m-HfO2(-111) bearing 2.3 nm⁻² terminal and 2.3 nm⁻² bridging OH, then with Br substituted for OH at 0.8 nm⁻², recoil ejection of Br from the surface, kick along the outward normal to the Br atom, which has 3 Br-Hf bonds to the surface and is outermost, 1.31 nm² cell at 0 K, one trajectory after a recoil of 5.641 eV by r²SCAN molecular dynamics → force pulling the Br back (at 14.8 fs) 1.30 eV/Å, force pulling the Br back (at 29.8 fs) 1.24 eV/Å, force pulling the Br back (at 44.8 fs) 1.00 eV/Å, force pulling the Br back (at 61.3 fs) 0.78 eV/Å, force pulling the Br back (at 79.3 fs) 0.62 eV/Å